Relaxed structures from a DFT study of interstitial Ar in InAl3As4 (P-43m)

They can include metastable forms and reference structures, such as a clean host or a free molecule. Learned potentials proposed many of the starting structures, and made any amorphous part.

A periodic cell (InAl3As4), relaxed in r2SCAN:
{"group": "P-43m", "cell": {"a": 5.781}, "sites": [["Al", "3c", 0, 0.5, 0.5], ["As", "4e", 0.2605, 0.2605, 0.2605], ["In", "1a", 0, 0, 0]]}

A periodic cell (18 Al, 1 Ar, 24 As and 6 In atoms), relaxed in r2SCAN with forces of up to 0.12 eV/Å left:
49
Lattice="-5.7807 -5.7807 5.7807 -5.7807 5.7807 5.7807 -5.7807 0 -11.5614" pbc="T T T"
As -7.321 1.52 -7.282
Al -8.764 -2.804 -5.829
In -11.585 0.014 -5.754
In -5.783 0.055 -5.793
Al -8.696 2.879 -5.768
As -10.191 -4.282 -4.283
As -7.292 -1.375 -4.271
As -10.088 1.523 -4.263
Al -11.636 -2.895 -2.913
Al -2.887 0.028 -2.885
Al -8.668 0.07 -2.887
Al -11.6 2.896 -2.901
Al -5.794 2.88 -2.872
Al -5.733 -2.805 -2.798
As -9.964 -1.607 -1.609
As -13.074 1.488 -1.566
As -15.843 -1.496 -1.495
As -7.288 1.524 -1.468
As -7.286 -4.28 -1.374
As -4.238 -1.447 -1.446
As -10.108 4.224 -1.443
In -11.422 -0.147 -0.136
In -5.797 0.019 0.031
In -0.053 -0.015 -0.029
Al -8.647 2.894 0.048
Al -8.663 -2.891 0.062
Ar -13.008 1.443 1.445
As -10.068 -4.264 1.526
As -13.065 -1.575 1.499
As -7.296 -1.478 1.531
As -1.529 -1.481 1.518
As -9.991 1.491 1.516
As -4.296 1.539 1.51
As -7.287 4.287 1.546
Al -5.806 -2.88 2.886
Al -8.654 0.021 2.928
Al -2.91 0.036 2.876
Al -5.79 2.901 2.924
Al -14.545 -0.056 2.978
As -4.331 -1.445 4.235
As -7.303 -4.251 4.275
As -10.068 -1.492 4.278
As -7.294 1.527 4.317
Al -8.697 -2.875 5.774
In -11.549 -0.019 5.83
Al -8.676 2.9 5.819
As -7.325 -1.489 7.276
As -10.076 1.521 7.302
Al -8.698 0.012 8.657

A periodic cell (18 Al, 1 Ar, 24 As and 6 In atoms, charge +2), relaxed in r2SCAN:
49
Lattice="-5.7807 -5.7807 5.7807 -5.7807 5.7807 5.7807 -5.7807 0 -11.5614" pbc="T T T"
As -7.353 1.52 -7.265
As -10.001 4.251 -7.193
Al -8.737 -2.866 -5.756
In -5.903 0.083 -5.707
Al -8.795 2.653 -5.645
As -13.07 -1.522 -4.254
As -7.349 -1.491 -4.273
As -10.047 -4.322 -4.186
As -10.297 1.385 -4.25
As -7.58 3.459 -3.436
Al -11.655 3.071 -3.046
Al -11.61 -2.912 -2.88
Al -5.848 -2.859 -2.912
Al -8.807 -0.093 -2.948
Al -2.804 -0.029 -2.896
As -13.158 1.736 -1.711
As -4.292 -1.489 -1.577
As -7.527 1.648 -1.643
As -7.285 -4.289 -1.508
As -10.11 -1.563 -1.47
As -10.27 4.261 -1.352
In -11.03 0.687 -0.659
In -5.714 0.102 -0.11
Al -8.623 -2.867 -0.005
Al -8.712 3.01 0.11
Ar -13.29 -0.312 0.498
As -7.253 -1.405 1.395
As -1.552 -1.351 1.368
As -9.935 -4.352 1.453
As -4.284 1.546 1.488
As -10.056 1.552 1.547
As -7.189 4.305 1.501
Al -5.768 -2.831 2.816
Al -8.617 0.024 2.847
Al -11.13 -2.889 2.911
Al -2.93 0.008 2.878
Al -5.734 2.919 2.92
Al -14.58 -0.1 3.175
As -7.268 -4.208 4.209
As -7.311 1.567 4.236
As -4.31 -1.489 4.267
As -9.913 -1.429 4.348
In -5.75 -5.678 5.708
In -5.922 -0.05 5.696
Al -8.611 -2.903 5.808
In -11.524 0.046 5.768
Al -8.697 2.927 5.761
As -10.038 1.525 7.277
Al -8.679 -0.021 8.66

A periodic cell (18 Al, 1 Ar, 24 As and 6 In atoms, charge +1, atomic moments summing to 0.6 μB), relaxed in r2SCAN:
49
Lattice="-5.7807 -5.7807 5.7807 -5.7807 5.7807 5.7807 -5.7807 0 -11.5614" pbc="T T T"
As -7.312 1.522 -7.267
Al -8.7 -2.84 -5.787
In -5.856 0.048 -5.722
Al -8.784 2.732 -5.709
As -7.309 -1.505 -4.277
As -10.203 1.388 -4.259
As -10.043 -4.279 -4.236
As -7.754 3.632 -3.615
Al -11.571 3.095 -3.087
Al -11.595 -2.882 -2.893
Al -5.825 -2.872 -2.891
Al -8.675 -0.053 -2.901
Al -2.881 -0.005 -2.877
Al -5.667 2.797 -2.774
As -13.128 1.8 -1.79
As -7.316 -4.272 -1.494
As -15.798 -1.502 -1.466
As -10.073 -1.522 -1.493
As -4.299 -1.505 -1.522
As -7.317 1.456 -1.436
As -10.187 4.252 -1.371
In -10.951 0.783 -0.732
Al -8.676 -2.878 0.037
In -5.777 -0.043 0.041
Al -8.607 2.961 0.08
Ar -13.189 -0.216 0.325
As -1.531 -1.354 1.367
As -10.041 -4.298 1.513
As -7.293 -1.516 1.518
As -4.301 1.509 1.509
As -10.023 1.564 1.538
As -7.22 4.334 1.536
Al -5.782 -2.883 2.88
Al -8.665 -0.019 2.879
Al -2.902 0.024 2.882
Al -5.758 2.909 2.912
Al -14.575 -0.056 3.081
As -7.305 -4.229 4.247
As -10.042 -1.479 4.308
As -4.299 -1.485 4.261
As -7.309 1.525 4.253
In -5.753 -5.681 5.706
In -5.887 -0.055 5.735
Al -8.694 -2.906 5.791
In -11.549 0.048 5.776
Al -8.677 2.916 5.758
As -7.32 -1.536 7.284
As -10.049 1.534 7.275
Al -8.669 0.007 8.63

A periodic cell (18 Al, 1 Ar, 24 As and 6 In atoms, charge +2), relaxed in r2SCAN:
49
Lattice="-5.7807 -5.7807 5.7807 -5.7807 5.7807 5.7807 -5.7807 0 -11.5614" pbc="T T T"
As -7.507 1.535 -7.481
As -10.055 4.272 -7.276
As -10.034 -1.461 -7.249
In -6.492 -0.624 -6.442
Al -8.765 -2.969 -5.746
Al -8.691 2.892 -5.718
Ar -5.533 1.561 -5.144
As -10.2 -4.341 -4.333
As -10.064 1.452 -4.286
As -7.387 -1.609 -4.231
As -13.02 -1.442 -4.192
Al -11.551 -2.909 -2.864
Al -8.714 -0.031 -2.869
Al -11.551 2.83 -2.948
Al -2.905 -0.425 -2.842
Al -14.462 0.022 -2.844
As -7.315 1.539 -1.556
As -10.061 4.232 -1.551
As -7.378 -4.27 -1.477
As -13.077 1.526 -1.484
As -10.029 -1.573 -1.399
As -4.37 -1.648 -1.405
In -5.768 0.107 -0.106
In -11.587 -0.011 -0.007
Al -8.715 2.851 0.004
Al -8.452 -2.78 0.158
As -4.31 1.562 1.401
As -1.567 -1.523 1.499
As -7.159 -1.288 1.543
As -10.087 1.493 1.495
As -7.229 4.171 1.46
As -13.023 -1.509 1.578
As -9.251 -3.974 2.385
Al -3.043 0.01 2.742
Al -5.727 -2.748 2.887
Al -14.516 0.009 2.859
Al -8.658 0.098 2.916
Al -11.6 2.812 2.888
Al -5.743 2.854 2.902
Al -11.467 -2.713 3.19
As -7.439 -4.025 4.168
As -7.275 1.554 4.305
As -10.026 -1.251 4.448
In -5.918 5.71 5.684
In -5.806 0.011 5.769
Al -8.708 2.809 5.849
Al -8.686 -2.715 5.883
In -11.649 0.13 5.878
As -10.097 1.52 7.386

A periodic cell (18 Al, 1 Ar, 24 As and 6 In atoms, charge +2), relaxed in r2SCAN with forces of up to 0.18 eV/Å left:
49
Lattice="-5.7807 -5.7807 5.7807 -5.7807 5.7807 5.7807 -5.7807 0 -11.5614" pbc="T T T"
As -7.262 1.411 -7.391
In -11.448 -5.674 -5.829
Al -8.687 -2.86 -5.83
In -5.79 -0.033 -5.802
Al -8.563 2.842 -5.837
In -11.412 0.082 -5.536
As -12.839 4.195 -4.38
As -9.997 -4.245 -4.282
As -7.28 -1.541 -4.315
As -9.827 1.527 -4.17
Al -11.574 -2.908 -2.953
Al -2.935 -0.025 -2.891
Al -14.335 0.091 -2.944
Al -5.851 2.79 -2.881
Al -8.604 -0.103 -2.845
Al -11.391 2.878 -2.837
As -13.026 1.598 -1.559
As -10.106 -1.542 -1.543
As -4.434 -1.452 -1.549
As -15.593 -1.336 -1.457
As -7.327 1.454 -1.47
As -9.98 4.287 -1.455
Al -8.773 -3.084 -0.175
In -11.614 0.018 -0.086
Al -8.651 2.845 0.026
In -5.85 0.031 0.058
As -7.355 -1.762 1.273
As -10.096 -4.32 1.495
As -13.009 -1.551 1.453
As -10.087 1.465 1.492
As -4.355 1.55 1.595
As -7.302 4.224 1.587
Al -9.245 -0.645 2.329
Al -14.44 -0.087 2.807
Al -2.963 -0.043 2.841
Al -5.927 -2.926 2.935
Al -11.631 2.827 2.87
Al -5.647 3.194 3.079
Ar -7.15 0.551 3.277
As -13.085 1.383 4.19
As -7.37 -4.324 4.322
As -10.172 -1.611 4.323
As -4.378 -1.475 4.257
As -6.883 2.458 5.264
Al -8.715 -2.926 5.811
In -11.645 -0.032 5.801
Al -9.097 2.956 5.836
As -7.293 -1.488 7.23
As -10.183 1.469 7.371

A periodic cell (18 Al, 1 Ar, 24 As and 6 In atoms, charge +1, atomic moments summing to 0.5 μB), relaxed in r2SCAN with forces of up to 0.15 eV/Å left:
49
Lattice="-5.7807 -5.7807 5.7807 -5.7807 5.7807 5.7807 -5.7807 0 -11.5614" pbc="T T T"
In -5.791 0.01 -11.541
As -7.292 -1.373 -9.91
Al -8.718 0.081 -8.573
As -7.295 1.531 -7.244
Al -8.726 -2.875 -5.794
In -5.823 -0.04 -5.787
Al -8.643 2.908 -5.754
In -11.421 0.036 -5.583
As -10.073 -4.267 -4.273
As -7.302 -1.545 -4.277
As -9.925 1.545 -4.131
Al -11.614 -2.9 -2.921
Al -2.908 -0.023 -2.903
Al -14.379 0.103 -2.93
Al -5.864 2.775 -2.888
Al -11.515 2.949 -2.854
Al -8.634 -0.064 -2.832
As -10.109 -1.543 -1.538
As -4.286 -1.538 -1.529
As -15.662 -1.327 -1.458
As -7.296 1.425 -1.452
As -13.066 1.598 -1.537
As -10.016 4.287 -1.461
Al -8.768 -3.108 -0.196
In -11.654 0 -0.098
In -5.771 -0.046 0.017
Al -8.646 2.847 0.006
As -7.324 -1.81 1.222
As -10.103 1.447 1.444
As -10.097 -4.331 1.488
As -13.04 -1.523 1.501
As -7.275 4.246 1.535
As -4.32 1.526 1.553
Al -9.249 -0.69 2.245
Al -14.476 -0.056 2.828
Al -5.846 -2.945 2.878
Al -11.584 2.832 2.879
Al -5.603 3.125 2.963
Ar -7.347 0.433 3.253
As -13.07 1.387 4.17
As -7.32 -4.314 4.281
As -10.164 -1.629 4.276
As -4.365 -1.479 4.268
As -6.611 2.327 5.065
Al -8.688 -2.933 5.772
In -11.593 -0.012 5.764
Al -8.727 3.064 5.934
As -7.32 -1.485 7.248
As -10.079 1.507 7.262

A periodic cell (18 Al, 1 Ar, 24 As and 6 In atoms, charge +2), relaxed in r2SCAN:
49
Lattice="-5.7807 -5.7807 5.7807 -5.7807 5.7807 5.7807 -5.7807 0 -11.5614" pbc="T T T"
As -7.316 1.463 -7.372
Ar -9.902 -0.328 -6.274
Al -8.561 -3.122 -5.915
Al -8.617 2.923 -5.803
In -5.821 0.106 -5.716
In -12.122 0.718 -5.104
As -7.354 -1.517 -4.371
As -12.867 4.27 -4.43
As -10.006 -4.256 -4.295
As -13.03 -1.551 -4.305
As -9.972 1.741 -4.068
Al -11.532 -2.907 -2.901
Al -5.849 -2.857 -2.919
Al -8.676 -0.018 -2.876
Al -2.996 -0.023 -2.878
Al -14.335 -0.092 -2.83
Al -11.481 3.078 -2.736
As -7.293 -4.23 -1.481
As -15.79 -1.493 -1.508
As -10.064 -1.525 -1.527
As -4.394 -1.471 -1.498
As -12.841 1.393 -1.533
As -7.321 1.53 -1.49
As -10.017 4.43 -1.369
In -17.23 0.089 -0.081
Al -8.744 -2.896 -0.018
In -5.829 0.058 0.017
Al -8.66 2.932 0.03
In -11.428 -0.043 0.076
As -7.44 -1.417 1.44
As -13.04 -1.477 1.512
As -4.29 1.499 1.521
As -10.091 -4.205 1.573
As -10.049 1.569 1.552
As -7.282 4.308 1.578
Al -2.776 -0.095 2.613
Al -6.228 -2.885 2.878
Al -14.424 0.016 2.903
Al -8.741 0.029 2.943
Al -5.736 2.928 2.916
Al -11.593 -2.828 2.965
As -3.994 -2.326 3.44
As -7.308 1.564 4.241
As -7.429 -4.346 4.335
As -10.105 -1.408 4.385
Al -8.653 3.018 5.674
Al -8.736 -2.86 5.797
In -11.635 0.107 5.887
As -9.83 1.649 7.426

A periodic cell (18 Al, 1 Ar, 24 As and 6 In atoms, charge +2), relaxed in r2SCAN with forces of up to 0.15 eV/Å left:
49
Lattice="-5.7807 -5.7807 5.7807 -5.7807 5.7807 5.7807 -5.7807 0 -11.5614" pbc="T T T"
Al -8.677 -0.03 -8.65
As -7.302 1.496 -7.29
As -9.963 -1.564 -7.212
In -5.746 0.079 -5.781
Al -8.737 2.795 -5.783
Al -8.512 -2.678 -5.443
As -10.06 -4.254 -4.35
As -10.163 1.476 -4.253
As -7.219 -1.209 -4.066
As -13.038 4.147 -4.119
Al -11.59 -2.948 -2.916
Al -2.87 0.022 -2.876
Al -5.814 2.804 -2.863
Al -5.746 -2.685 -2.785
Al -8.737 0.147 -2.783
Al -11.313 2.987 -2.702
Ar -14.291 1.127 -1.841
As -7.256 -4.183 -1.597
As -9.972 -1.615 -1.579
As -9.889 4.514 -1.497
As -4.177 -1.454 -1.41
As -7.313 1.542 -1.398
As -12.027 1.958 -0.428
Al -8.619 -2.936 0.016
In -11.63 -0.502 -0.045
In -5.789 -0.015 0.022
Al -8.582 3.083 -0.014
As -10.196 1.808 1.354
As -10.028 -4.258 1.526
As -7.276 -1.53 1.514
As -4.281 1.471 1.511
As -7.234 4.331 1.545
As -13.187 -1.626 1.587
Al -8.814 -0.078 2.771
Al -14.401 0.151 2.812
Al -5.768 -2.924 2.941
Al -5.899 2.742 2.866
As -10.106 -1.557 4.235
As -7.445 1.41 4.2
As -7.258 -4.324 4.301
As -4.461 4.074 4.297
In -11.681 -0.028 5.6
Al -8.686 -2.966 5.728
In -5.84 -0.035 5.709
Al -8.643 2.83 5.829
In -5.833 5.687 5.834
As -10.228 1.459 7.122
As -7.311 -1.57 7.223
Al -9.326 -0.594 8.108

A periodic cell (18 Al, 1 Ar, 24 As and 6 In atoms, charge +1, atomic moments summing to 0.5 μB), relaxed in r2SCAN with forces of up to 0.16 eV/Å left:
49
Lattice="-5.7807 -5.7807 5.7807 -5.7807 5.7807 5.7807 -5.7807 0 -11.5614" pbc="T T T"
As -7.269 -1.36 -9.93
Al -8.7 0.074 -8.584
As -7.294 1.539 -7.257
Al -8.705 -2.876 -5.803
In -5.812 -0.023 -5.8
Al -8.643 2.939 -5.79
In -11.323 0.055 -5.545
As -10.065 -4.257 -4.284
As -7.288 -1.535 -4.289
As -9.879 1.59 -4.114
Al -11.624 -2.896 -2.94
Al -2.91 -0.009 -2.911
Al -14.374 0.097 -2.943
Al -5.933 2.733 -2.93
Al -11.516 2.96 -2.858
Al -8.64 -0.081 -2.837
As -10.119 -1.544 -1.545
As -4.28 -1.517 -1.523
As -15.698 -1.346 -1.508
As -7.321 1.4 -1.455
As -13.05 1.587 -1.539
As -10.016 4.294 -1.469
Al -8.746 -3.064 -0.182
In -11.612 0.027 -0.081
In -5.765 -0.018 0.024
Al -8.64 2.86 -0.007
As -7.318 -1.741 1.251
As -10.092 -4.314 1.476
As -13.048 -1.498 1.48
As -10.057 1.472 1.483
As -4.297 1.522 1.54
As -7.281 4.276 1.502
Al -9.291 -0.701 2.254
Al -14.474 -0.038 2.831
Al -5.827 -2.932 2.859
Al -11.576 2.854 2.884
Al -5.64 3.089 2.89
Ar -7.605 0.025 3.822
As -13.07 1.416 4.173
As -7.312 -4.295 4.26
As -10.272 -1.705 4.252
As -4.338 -1.479 4.265
As -6.59 2.302 4.979
Al -8.7 -2.921 5.745
In -11.58 0.005 5.744
In -5.776 -5.752 5.776
Al -8.681 3.078 5.908
As -7.303 -1.465 7.216
As -10.05 1.523 7.236

A periodic cell (18 Al, 1 Ar, 24 As and 6 In atoms, charge +1, atomic moments summing to 0.5 μB), relaxed in r2SCAN with forces of up to 0.22 eV/Å left:
49
Lattice="-5.7807 -5.7807 5.7807 -5.7807 5.7807 5.7807 -5.7807 0 -11.5614" pbc="T T T"
As -7.287 1.315 -7.413
As -10.046 -1.559 -7.26
Al -9.313 2.255 -6.459
Al -8.643 -2.932 -5.771
In -5.784 -0.039 -5.752
In -11.541 5.717 -5.769
As -10.01 -4.331 -4.263
As -7.272 -1.548 -4.27
As -10.074 1.445 -4.292
As -13.04 -1.569 -4.208
Al -11.53 -2.941 -2.864
Al -5.751 -2.863 -2.854
Al -8.656 -0.056 -2.905
Al -2.881 0.002 -2.891
Al -11.589 2.856 -2.913
Al -5.64 2.832 -2.706
As -10.075 4.275 -1.555
As -10.062 -1.516 -1.454
As -4.248 -1.49 -1.494
As -13.036 1.435 -1.466
As -7.302 1.478 -1.512
As -7.243 -4.124 -1.344
Al -8.642 2.959 -0.072
In -5.804 -0.046 -0.011
Al -8.667 -2.813 0.116
In -11.306 0.195 0.071
Ar -13.733 -1.7 0.197
As -7.324 4.35 1.395
As -10.068 -4.274 1.519
As -4.3 1.44 1.499
As -7.263 -1.486 1.584
As -9.873 1.663 1.586
As -12.301 -0.833 2.342
Al -5.961 2.833 2.699
Al -2.915 -0.15 2.798
Al -5.778 -2.922 2.927
Al -8.64 -0.007 2.949
Al -14.404 0.144 3.096
As -4.519 4.219 4.03
As -7.261 -4.318 4.307
As -7.27 1.486 4.293
As -9.922 -1.525 4.421
In -5.829 -0.098 5.796
In -11.486 0.042 5.807
Al -8.676 2.861 5.755
Al -8.602 -2.966 5.869
As -7.277 4.194 7.231
As -10.009 1.519 7.33
Al -8.67 -0.051 8.669

A periodic cell (36 Al, 1 Ar, 48 As and 12 In atoms), relaxed in r2SCAN:
97
Lattice="5.7807 11.5614 5.7807 5.7807 5.7807 -11.5614 -5.7807 11.5614 -5.7807" pbc="T T T"
As 1.401 18.838 -15.831
Al 2.824 17.256 -14.384
As 1.469 15.762 -13.026
As 4.263 18.849 -12.961
Al 2.911 14.414 -11.553
In 0.005 17.337 -11.555
In 5.769 23.124 -11.557
Al 2.882 20.227 -11.509
As 4.294 10.043 -10.098
As 1.526 13.04 -10.065
As -1.496 15.824 -10.073
As 4.29 15.81 -10.062
As 1.506 18.824 -10.031
As 4.285 21.615 -10.044
Al 5.744 8.663 -8.666
Al 2.939 11.546 -8.718
Al 8.669 11.589 -8.665
Al 0.011 14.43 -8.706
Al 5.787 14.429 -8.683
Al 2.898 17.302 -8.675
Al 0.003 20.215 -8.677
Al 5.794 20.21 -8.683
Al 2.886 23.101 -8.67
Al 5.766 25.975 -8.678
As 1.634 9.921 -7.41
As -1.483 13.03 -7.379
As 4.274 7.248 -7.294
As 7.304 10.027 -7.299
As 4.293 13.044 -7.308
As 1.508 15.807 -7.291
As 7.295 15.807 -7.302
As 4.279 18.828 -7.312
As 1.506 21.596 -7.29
As 7.292 21.596 -7.297
As 4.262 24.608 -7.292
In 0.165 11.398 -5.951
Al 2.933 8.617 -5.773
In 5.801 11.535 -5.806
Al 2.929 14.428 -5.795
Al 8.665 14.427 -5.777
Al -2.959 14.509 -5.848
In 5.796 17.323 -5.814
In 0.027 17.364 -5.806
Al 2.909 20.212 -5.8
Al 8.684 20.209 -5.803
In 5.795 23.113 -5.799
Al 2.893 25.995 -5.783
Ar -1.42 12.979 -4.357
As 1.521 7.264 -4.29
As -1.471 9.964 -4.315
As 4.303 10.035 -4.296
As 1.598 13.027 -4.304
As 7.284 13.04 -4.28
As 4.305 15.821 -4.3
As 10.056 15.803 -4.288
As -1.503 15.938 -4.277
As 1.538 18.841 -4.284
As 7.312 18.807 -4.309
As 4.299 21.592 -4.307
Al 2.91 5.768 -2.919
Al 0.01 8.627 -2.903
Al 2.927 11.531 -2.903
Al 5.79 14.432 -2.898
Al 2.926 17.325 -2.918
Al 8.679 17.304 -2.903
Al 0.022 20.218 -2.9
Al 5.794 20.178 -2.947
Al 2.904 23.09 -2.928
Al 0.072 14.511 -2.822
As 1.472 4.298 -1.571
As -1.508 7.27 -1.518
As 4.274 7.279 -1.53
As 1.508 10.037 -1.523
As 4.284 13.052 -1.518
As 7.293 15.816 -1.511
As 1.565 15.869 -1.468
As 4.291 18.833 -1.537
As -1.5 18.859 -1.507
As 1.521 21.601 -1.509
In 0.009 5.785 -0.011
Al 2.898 8.657 -0.018
In 0.024 11.537 0.016
In 5.786 11.548 -0.01
Al 2.918 14.427 0.004
In 5.791 17.329 -0.02
Al 2.9 20.185 -0.011
As 1.51 7.288 1.493
As 4.291 10.031 1.489
As 1.531 13.048 1.505
As 7.291 13.046 1.495
As 4.288 15.829 1.49
As 1.506 18.828 1.507
Al 2.901 11.527 2.875
Al 5.775 14.425 2.86
Al 2.895 17.318 2.883
As 4.271 13.047 4.241
In 5.754 11.533 5.756

A periodic cell (36 Al, 48 As and 12 In atoms), relaxed in r2SCAN:
96
Lattice="5.7807 11.5614 5.7807 5.7807 5.7807 -11.5614 -5.7807 11.5614 -5.7807" pbc="T T T"
Al 0.002 14.451 -14.452
As 1.502 15.836 -13.062
Al 2.89 8.67 -11.559
In -0.001 11.569 -11.563
Al 2.89 14.451 -11.559
In -0.001 17.35 -11.563
Al 2.89 20.231 -11.559
As 4.28 10.056 -10.06
As 1.511 13.067 -10.05
As -1.501 15.837 -10.06
As 4.28 15.836 -10.06
As 1.511 18.848 -10.05
As 4.28 21.617 -10.06
Al 0.002 8.67 -8.671
Al 5.783 8.67 -8.671
Al 2.891 11.552 -8.671
Al 0.002 14.451 -8.671
Al 5.783 14.451 -8.671
Al 2.891 17.333 -8.671
Al 0.002 20.231 -8.671
Al 5.783 20.231 -8.671
Al 2.891 23.114 -8.671
As 4.267 7.291 -7.294
As 1.502 10.055 -7.282
As 7.283 10.056 -7.282
As -1.514 13.072 -7.294
As 4.267 13.072 -7.294
As 1.502 15.836 -7.282
As 7.283 15.836 -7.282
As 4.267 18.852 -7.294
As 1.502 21.617 -7.282
As 7.283 21.617 -7.282
As 4.267 24.633 -7.294
Al 2.89 2.889 -5.778
In -0.001 5.789 -5.782
Al -2.891 8.67 -5.778
Al 2.89 8.67 -5.778
In -0.001 11.569 -5.782
In 5.78 11.569 -5.782
Al -2.891 14.45 -5.778
Al 2.89 14.45 -5.778
Al 8.671 14.451 -5.778
In -0.001 17.35 -5.782
In 5.78 17.35 -5.782
Al 2.89 20.231 -5.778
As 1.511 7.286 -4.27
As -1.501 10.056 -4.28
As 4.28 10.056 -4.279
As -4.27 13.066 -4.27
As 1.511 13.067 -4.27
As 7.291 13.067 -4.269
As -1.501 15.837 -4.28
As 4.28 15.837 -4.279
As 10.061 15.836 -4.28
As 1.511 18.848 -4.27
As 7.291 18.848 -4.269
As 4.28 21.617 -4.279
Al 0.002 2.889 -2.89
Al 2.891 5.771 -2.889
Al 0.002 8.67 -2.89
Al -2.89 11.552 -2.89
Al 2.891 11.552 -2.889
Al 0.002 14.451 -2.89
Al 5.782 14.451 -2.89
Al -2.89 17.333 -2.89
Al 2.891 17.333 -2.889
Al 8.672 17.333 -2.89
Al 0.002 20.232 -2.89
Al 2.891 23.114 -2.89
As 1.502 4.274 -1.501
As -1.513 7.291 -1.513
As 4.267 7.291 -1.513
As 1.502 10.055 -1.501
As -1.513 13.072 -1.513
As 4.267 13.072 -1.513
As 1.502 15.836 -1.501
As 7.283 15.836 -1.501
As -1.513 18.853 -1.513
As 4.267 18.852 -1.513
As 1.502 21.616 -1.501
In -0.001 0.007 -0.002
In -0.001 5.788 -0.002
Al 2.89 8.67 0.003
In -0.001 11.569 -0.002
In 5.78 11.569 -0.001
Al 2.89 14.45 0.003
In -0.001 17.349 -0.002
As 1.51 7.285 1.511
As 4.28 10.056 1.501
As 1.51 13.066 1.511
As 7.292 13.067 1.511
As 4.28 15.837 1.501
As 1.51 18.847 1.511
Al 2.891 11.552 2.891
Al 2.891 17.333 2.891
As 4.267 13.072 4.268

A periodic cell (36 Al, 1 Ar, 48 As and 12 In atoms, charge +2), relaxed in r2SCAN:
97
Lattice="5.7807 11.5614 5.7807 5.7807 5.7807 -11.5614 -5.7807 11.5614 -5.7807" pbc="T T T"
Al 2.806 17.301 -14.496
Al 2.864 11.582 -14.408
As 1.491 15.802 -13.09
As 4.199 24.642 -13.051
Al 2.909 14.462 -11.565
In 0.014 17.36 -11.576
Al 2.869 20.195 -11.581
In 5.695 23.141 -11.561
In -0.065 11.605 -11.524
In 5.784 17.362 -11.539
As 4.318 10.035 -10.113
As 1.526 13.075 -10.07
As -1.488 15.825 -10.097
As 4.283 15.846 -10.052
As 4.24 21.597 -10.068
As 1.512 18.839 -10.046
As 7.275 18.879 -10.039
As 7.145 24.611 -9.957
Al 3.024 11.608 -8.771
Al 5.788 8.674 -8.673
Al 8.647 11.547 -8.675
Al -2.933 11.59 -8.655
Al -0.007 14.441 -8.711
Al 5.832 14.506 -8.677
Al 2.888 17.327 -8.669
Al 8.664 17.361 -8.667
Al 5.768 20.263 -8.663
Al 2.866 23.106 -8.655
Al 2.819 5.839 -8.626
Al 0.048 20.239 -8.637
Al 5.655 26.03 -8.612
Al 0.129 9.023 -8.489
As 4.374 13.047 -7.378
As 4.284 7.302 -7.292
As 7.284 10.047 -7.282
As -1.523 13.085 -7.302
As 1.482 15.813 -7.317
As 7.286 15.9 -7.251
As 4.263 18.858 -7.298
As 9.972 18.918 -7.285
As 7.227 21.666 -7.252
As 1.745 10.257 -7.217
As 1.524 21.616 -7.225
As 4.171 24.646 -7.241
As -1.09 8.258 -6.289
Al 2.863 14.3 -5.96
In 5.813 11.589 -5.774
In 0.087 11.693 -5.825
Al -2.896 14.458 -5.787
In -0.014 17.327 -5.8
In 5.762 17.401 -5.757
In 11.428 17.417 -5.756
Al 2.918 20.206 -5.753
Al 3.005 8.717 -5.741
Al 8.632 14.486 -5.744
Al 8.595 20.265 -5.745
In 0.114 5.889 -5.462
As 4.252 15.627 -4.51
As -1.29 9.969 -4.381
As -4.283 13.056 -4.304
As -1.512 15.832 -4.279
As 4.352 10.095 -4.232
As 1.539 13.108 -4.245
As 7.279 13.093 -4.231
As 9.98 15.887 -4.231
As 1.488 18.841 -4.241
As 7.187 18.949 -4.161
As 4.246 21.623 -4.199
As 1.726 7.35 -4.125
Al 2.368 16.741 -3.431
Al -0.035 2.931 -2.864
Al 2.909 11.562 -2.882
Al -0.08 14.384 -2.894
Al 5.731 14.45 -2.872
Al -0.081 20.213 -2.87
Al 3.012 5.744 -2.83
Al 0.119 8.644 -2.801
Ar 4.421 17.9 -2.477
As 1.525 4.288 -1.514
As -1.493 7.305 -1.513
As 4.318 7.31 -1.475
As 1.544 10.098 -1.453
As -1.55 12.973 -1.549
As 4.257 13.072 -1.486
As 1.392 15.764 -1.466
As 7.16 15.942 -1.459
As 1.347 21.707 -1.523
In 0.032 5.8 -0.013
Al 2.914 8.675 0.021
In 5.785 11.58 0.019
Al 2.891 14.444 0.008
Al 8.577 14.501 0.013
Al 2.479 20.332 0.094
As 1.522 7.303 1.507
As 4.274 10.077 1.51
As 7.241 13.104 1.541
As 4.226 15.882 1.518
